DFT results

| formula | space group | system | method | electron affinity (EA) [eV] | observed |
|---|---|---|---|---|---|
| SrTiO3 | R-3 | (11-20) surface, 10.7 Å film | DFT (r2SCAN) | 2.10 | SrTiO3 (perovskite, Pm-3m): electron affinity = 4.1 eV |